{"compound": "GaZnScO4", "space_group": "Imma, no. 74", "system": "Mg at the Ga position, 1 in 4", "method": "LDA", "remark": "doubtful: it includes the strain energy of another functional's geometry", "substitution energy [eV]": 0.2}
{"compound": "Fe3ZrB2", "space_group": "P6/mmm, no. 191", "system": "Cr at the Fe position, 1 in 18", "method": "SOGGA", "remark": "doubtful: it includes the strain energy of another functional's geometry", "substitution energy [eV]": 0.6}